[GGA-PBE] GaS, sheet: ionization potential = 6.27 eV
[GGA-PBE] WMoS4, sheet, +1.5% uniaxial strain in its plane, at right angles to a shortest lattice vector, other dimensions held: ionization potential = 5.79 eV
[GGA-PBEsol] As₂Te₃, 2D sheet: ionization potential = 4.73 eV
[GGA-PBEsol] W₃S₄Se₂, 2D sheet (remark: doubtful): ionization potential = 5.28 eV